Simulation summary

RuAl4Ni5 [P3m1] by AM05 -> mean density of states in a window of roughly ±0.2 eV centred on E<sub>F</sub> 1.107 states/eV per atom, degree of spin polarisation around E<sub>F</sub> -40.34 %, largest local spin magnetic moment μ<sub>spin</sub> 0.618 μ_B
orthorhombic SrPdSi<sub>2</sub> [Cmcm] by r²SCAN+SOC -> mean density of states in a window of roughly ±0.2 eV centred on E<sub>F</sub> 0.407 states/eV per atom
trigonal CaScZn<sub>2</sub>Ge<sub>2</sub> [P-3m1] by AM05 -> mean density of states in a window of roughly ±0.2 eV centred on E<sub>F</sub> 0.396 states/eV per atom
orthorhombic SrCaMg<sub>2</sub>Ag<sub>4</sub> [Pmm2] by r²SCAN-L -> mean density of states in a window of roughly ±0.2 eV centred on E<sub>F</sub> 0.470 states/eV per atom
TlGeTe3 [P-31m] by r²SCAN+rVV10 -> mean density of states in a window of roughly ±0.2 eV centred on E<sub>F</sub> 0.367 states/eV per atom
cubic Ba<sub>2</sub>CoPO<sub>6</sub> [Fm-3m], at the lattice parameters of Sr<sub>2</sub>CoPO<sub>6</sub> by MS-B86bl -> mean density of states in a window of roughly ±0.2 eV centred on E<sub>F</sub> 0.407 states/eV per atom, degree of spin polarisation around E<sub>F</sub> -99.96 %, largest local spin magnetic moment μ<sub>spin</sub> 2.840 μ_B
tetragonal Ce<sub>2</sub>CuRuSi<sub>2</sub> [P-4m2] by GGA-PBEsol (remark: doubtful) -> mean density of states in a window of roughly ±0.2 eV centred on E<sub>F</sub> 2.321 states/eV per atom
orthorhombic Pt<sub>3</sub>AgCu<sub>4</sub> [Pmm2], [010] axis strained uniaxially by -2% by GGA-PBEsol -> mean density of states in a window of roughly ±0.2 eV centred on E<sub>F</sub> 0.495 states/eV per atom, strain-induced change in total energy 1.106 meV/atom, applied uniaxial stress (σ > 0 for tension) -1.350 GPa
orthorhombic Hf<sub>4</sub>Ru<sub>3</sub>Co [Pmmm], (001) biaxial strain, ε = -0.5% by MS0 -> mean density of states in a window of roughly ±0.2 eV centred on E<sub>F</sub> 0.371 states/eV per atom, degree of spin polarisation around E<sub>F</sub> 41.78 %, largest local spin magnetic moment μ<sub>spin</sub> 1.481 μ_B
V4ZnC2As [P-6m2] by r²SCAN-L -> mean density of states in a window of roughly ±0.2 eV centred on E<sub>F</sub> 0.555 states/eV per atom
WMo5N3 [P3m1] by vdW-DF-C09 -> mean density of states in a window of roughly ±0.2 eV centred on E<sub>F</sub> 0.552 states/eV per atom
monoclinic NiTa<sub>2</sub>Ge<sub>2</sub> [C2/m] by LDA -> mean density of states in a window of roughly ±0.2 eV centred on E<sub>F</sub> 0.260 states/eV per atom
hexagonal Pd<sub>6</sub>In<sub>2</sub>BiSb [P-6m2], at the lattice parameters of Ni<sub>6</sub>In<sub>2</sub>BiSb by r²SCAN -> mean density of states in a window of roughly ±0.2 eV centred on E<sub>F</sub> 0.352 states/eV per atom
orthorhombic Sc<sub>4</sub>C [Cmce], at the lattice parameters of Sc<sub>4</sub>O by r²SCAN -> mean density of states in a window of roughly ±0.2 eV centred on E<sub>F</sub> 1.483 states/eV per atom
trigonal TiRuPd<sub>2</sub>Si<sub>5</sub> [P3m1] by r²SCAN -> mean density of states in a window of roughly ±0.2 eV centred on E<sub>F</sub> 0.365 states/eV per atom
tetragonal LaAu<sub>4</sub>Al<sub>3</sub> [P4/mmm], at the lattice parameters of LaAu<sub>4</sub>Ga<sub>3</sub> by LDA (remark: doubtful) -> mean density of states in a window of roughly ±0.2 eV centred on E<sub>F</sub> 0.529 states/eV per atom
Zr4NiSi4 [C2/m] by GGA-PBEsol -> mean density of states in a window of roughly ±0.2 eV centred on E<sub>F</sub> 0.548 states/eV per atom
AlZnSbO [P4/nmm] by r²SCAN -> mean density of states in a window of roughly ±0.2 eV centred on E<sub>F</sub> 0.344 states/eV per atom
tetragonal Cr<sub>2</sub>B [I4/mcm] by GGA-PBEsol -> mean density of states in a window of roughly ±0.2 eV centred on E<sub>F</sub> 0.863 states/eV per atom
monoclinic NbMo [C2/m] by r²SCAN+SOC -> mean density of states in a window of roughly ±0.2 eV centred on E<sub>F</sub> 0.619 states/eV per atom
rhombohedral Y<sub>3</sub>TiO<sub>6</sub> [R3] by LDA -> mean density of states in a window of roughly ±0.2 eV centred on E<sub>F</sub> 0.537 states/eV per atom, degree of spin polarisation around E<sub>F</sub> 99.68 %, largest local spin magnetic moment μ<sub>spin</sub> 0.865 μ_B
Ta3Cu5 [P4/mmm], +2.4% biaxial strain in the (001) plane, other dimensions held by r²SCAN -> mean density of states in a window of roughly ±0.2 eV centred on E<sub>F</sub> 0.879 states/eV per atom, average in-plane stress (tensile positive) 8.556 GPa
cubic Rb<sub>3</sub>CrTe<sub>4</sub> [I-43m] by r²SCAN -> mean density of states in a window of roughly ±0.2 eV centred on E<sub>F</sub> 0.586 states/eV per atom, degree of spin polarisation around E<sub>F</sub> 98.77 %, largest local spin magnetic moment μ<sub>spin</sub> 1.947 μ_B
1T-ZrTe2 [P-3m1] by rev-vdW-DF2 -> mean density of states in a window of roughly ±0.2 eV centred on E<sub>F</sub> 0.333 states/eV per atom, average band velocity magnitude at E<sub>F</sub> 4.740 10⁵ m/s
Mo2ReS4Se2 [Cm], +1.5% biaxial strain in the (001) plane by rev-vdW-DF2 (remark: doubtful: the average over energy may be far from the value at the Fermi level itself, and can even change the other way) -> mean density of states in a window of roughly ±0.2 eV centred on E<sub>F</sub> 0.625 states/eV per atom
cubic Mn<sub>2</sub>CoIn [F-43m] by LDA (remark: doubtful) -> mean density of states in a window of roughly ±0.2 eV centred on E<sub>F</sub> 0.496 states/eV per atom, average band velocity magnitude at E<sub>F</sub> 1.680 10⁵ m/s, degree of spin polarisation around E<sub>F</sub> 37.48 %, largest local spin magnetic moment μ<sub>spin</sub> 2.824 μ_B
RuCuO3 [R-3], on the lattice of FeCuO3 by optPBE-vdW -> mean density of states in a window of roughly ±0.2 eV centred on E<sub>F</sub> 0.689 states/eV per atom
Mn2FeRh2CoAl2 [P-4m2] by AM05 -> mean density of states in a window of roughly ±0.2 eV centred on E<sub>F</sub> 0.754 states/eV per atom, degree of spin polarisation around E<sub>F</sub> 93.82 %, largest local spin magnetic moment μ<sub>spin</sub> 2.930 μ_B
tetragonal NbIrGa<sub>5</sub> [P4/mmm], at the lattice parameters of ZrIrGa<sub>5</sub> by GGA-PBEsol -> mean density of states in a window of roughly ±0.2 eV centred on E<sub>F</sub> 0.491 states/eV per atom
hcp Ti, strained +4.5% in shear between [0001] and [11-20] by rSCAN (remark: doubtful: the average over energy may be far from the value at the Fermi level itself, and can even change the other way) -> mean density of states in a window of roughly ±0.2 eV centred on E<sub>F</sub> 0.982 states/eV per atom
Ca3Cd2AsP3 [Cm] by LAK -> mean density of states in a window of roughly ±0.2 eV centred on E<sub>F</sub> 0.040 states/eV per atom
ZnSnBi2 [Pmmn], -1% uniaxial strain along [001] by GGA-PBEsol -> mean density of states in a window of roughly ±0.2 eV centred on E<sub>F</sub> 0.476 states/eV per atom, strain-induced change in total energy 0.296 meV/atom, applied uniaxial stress (σ > 0 for tension) -0.312 GPa